With ωB97X-D3(BJ), we obtain for the gas-phase ligand exchange IrCl3 + Al(C2H5)3 → Ir(C2H5)Cl2 + Al(C2H5)2Cl (remark: a species has a lower, rearranged form) a newly formed Ir–C bond distance in product 1 of 2.02 Å, an Ir–C Mayer bond order in the first product (new bond) of 0.98 and an Ir Hirshfeld charge (first product) of 0.24 e.